Calculated properties

r2SCAN meta-GGA run on ZnAl2C2 [R-3m] finished: formation energy from the elements = -0.02 eV atom⁻¹
r2SCAN+U run on tetragonal K2MnCl5 [#123] finished: net magnetic moment μ = 0.00 μ_B/atom
HSE06 hybrid DFT run on tetragonal LiAlSiO4 [#82] finished: computed energy gap = 7.13 eV
DFT (PBE) run on tetragonal CsZnSbTe [#129] finished: net magnetic moment μ = 0.00 μ_B/atom
r2SCAN+rVV10 run on 2H-tantalum diselenide (remark: the magnetic order is undecided) finished: largest atomic magnetic moment = 0.40 Bohr magnetons, min(E_non-FM) − EFM = 1 meV per magnetic atom
r2SCAN+U run on tetragonal CsBa2Fe2F11 [#139] finished: formation energy from the elements = -3.33 eV atom⁻¹
r2SCAN meta-GGA run on trigonal Al2SiCN2 [#156] finished: mass density = 3.26 g/cm^3, formation energy ΔEcp relative to the most competing phases = 27 meV per atom, cohesive energy = 6.00 eV atom⁻¹
r2SCAN meta-GGA run on elpasolite K2LiAlH6 finished: computed Eg (direct) = 3.57 eV
r2SCAN0 run on cubic Rb3TlF6 [#225] finished: computed energy gap = 6.89 eV
DFT (PBEsol) run on Rb2PaTaSe6 [P63mc] finished: mass density = 5.76 g/cm^3, D(EF) = 0.06 per eV per atom
vdW-DF3-opt2 run on orthorhombic Na3AlP2 [#72] finished: formation energy from the elements = -0.54 eV atom⁻¹
r2SCAN+rVV10 run on kesterite Ag2CdSnSe4 finished: G-modulus = 11 GPa, modulus of elasticity in tension = 31 GPa